- m-phase HfO2(001) on an amorphous SiO2 layer, O atom (bonded to 1 Si at 1.68 Å and 2 Hf at 2.20 to 2.23 Å; 4.1 Å from the defect's centre; at the interface) at an O vacancy with added 2 H (charge +4; 0.9 Å into the amorphous SiO2 from the interface) in a stack: HSE06 ΔSCF (remark: atoms' shifts narrowly missed their lab check; one small model of the interface; includes a wider rearrangement of the stack; atoms move off their sites; the passivant doesn't stay bonded at the defect; the defect has rebonded away from its first site) O 1s XPS chemical shift from the mean line inside the monoclinic HfO2 layer of the defect-free stack 2.49 eV
- Cl-covered Si(001)-2×1, with one C atom just under the site, reaction GeH4(g) + Cl* → H* + GeH3Cl(g) (exchange with a surface group; the two bonds swap partners) at a surface Si atom, 2.36 nm² cell: ωB97M-V//r2SCAN+rVV10 (remark: not checked against measurements) energy of adsorption before reaction, with negative values for bound states -0.17 eV, reaction energy with both reactants and products at infinite separation 0.22 eV, reaction energy ΔE, separated reactants → adsorbed products (before desorption) -0.05 eV, E_des of the gaseous product 0.26 eV
- alpha-AlF3 (R-3c), O on F's site: HSE06 hybrid DFT (remark: not checked against measurements) max. stable charge state q 1 e, lowest charge state that is stable -1 e
- HfCl4(ads) on a-HfO2, OH site density 6.7 /nm², not dissociated, surface concentration 0.84E14 cm-2: r2SCAN+rVV10 (remark: one small patch, and a learned potential made the glass) shortest Cl-Hf bond length between adsorbate and surface 2.75 Å, shortest Hf-O bond length between adsorbate and surface 2.13 Å, min. d(H···Cl), H-bond with surface O-H as the donor 2.24 Å, largest-magnitude change in Hf-Cl bond length on adsorption (signed) 0.207 Å
- amorphous indium gallium zinc oxide with an atomic ratio of In:Ga:Zn = 2:2:1, Ga atom (bonded to 5 O; 3.48 Å from the defect) at interstitial H (charge -1; as a hydroxyl; nearest metals Ga at 2.4 Å, Zn at 2.6 Å, Zn at 2.6 Å, In at 2.8 Å and Ga at 2.9 Å): HSE06 on r2SCAN geometries (remark: such values missed their lab check; a learned potential made the glass; it may ionize in a larger cell; metals trap two of the electrons, and in HSE06 such forms are almost never as stable as charge +1) ⁷¹Ga quadrupole coupling constant (C_Q) -26.5 MHz
- peroxide defect formed by hole self-trapping (charge state +2) in amorphous In-Ga-Zn-O (In:Ga:Zn = 2:3:1): DD-PBE0 (remark: a learned potential made the glass; not checked against measurements, and a related check on crystals missed) σ[ε(+2/0)] across sites at the VBM 0.21 eV, standard deviation of the (+2/0) charge transition level above the VBM, across sites at the top of the valence band 0.23 eV
- pair of neutral Cd and Bi atoms in vacuum, most stable electronic state found within the spin-unrestricted approach: scalar-relativistic LDA (remark: unlike r2SCAN's) number of spin-up minus spin-down electrons with the atoms 2.6 Å apart 1
- NiAl(110) (clean surface), reaction aniline → NHPh* + H* (by N-H scission), surface cell area 0.92 nm², p = 10 Pa: transition-state theory on optB88-vdW//r2SCAN+rVV10 (remark: r2SCAN+rVV10 missed its lab check on sticking probabilities) Arrhenius activation energy Ea with the adsorbed state as initial state, T = 250 °C 0.87 eV, lg(k/s⁻¹) for the reaction starting from the adsorbed state, 250 °C 4.7, log10 kr (reverse reaction, kr in s⁻¹) at 250 °C 6.2, log10 of the reaction probability at 250 °C -3.6
- LuZnSn2 (P4/nmm), r2SCAN structure: r2SCAN with spin–orbit coupling ⟨vF⟩ 8.64 ×10⁵ m/s
- diamond cubic elemental silicon (Fd-3m), complex of a substitutional C dopant and a substitutional Zn dopant, charge -2, atom: Si with 3 Si at 2.34 to 2.36 Å and 1 Zn at 2.41 Å, 2.4 Å from the defect: PBEsol ΔSCF on r2SCAN geometries (remark: such values missed their lab check; one k-point can split like atoms by about 0.3 eV; the frozen core may make Si's shifts 10 to 20% too large) Si 2p core-level binding energy shift from the defect-free crystal -1.12 eV
- amorphous indium gallium zinc oxide with an atomic ratio of In:Ga:Zn = 2:1:1, H atom (of a hydroxyl; nearest O at 0.985 and 1.73 Å; its O has Zn at 1.98 Å (which has 5 O), In at 2.06 Å (5 O)) at interstitial H (charge +1; as a hydroxyl; nearest metals Zn at 2.5 Å, In at 2.5 Å, In at 2.6 Å, Ga at 2.7 Å and In at 3.1 Å): r2SCAN meta-GGA (remark: such values missed their lab check, which had only other elements; a learned potential made the glass) ²H quadrupole coupling constant C_Q 0.225 MHz, asymmetry parameter of the nuclear quadrupole interaction 0.10
- amorphous gallium zinc oxide with an atomic Ga:Zn ratio of 5:1, O atom (bonded to 4 Ga; 3.31 Å from the defect) at an O vacancy (charge 0; the missing O was bonded to 2 Ga and 2 Zn; nearest metals Ga at 1.5 Å, Ga at 1.7 Å, Zn at 2.5 Å, Zn at 2.6 Å and Ga at 3.3 Å): r2SCAN meta-GGA (remark: not checked against measurements; a learned potential made the glass; with the core hole its sign may differ) initial-state O 1s core-level binding energy shift relative to the O average in the defect-free film 0.23 eV, initial-state O 1s core-level shift (CLS) from the same atom's binding energy in the pristine structure -0.08 eV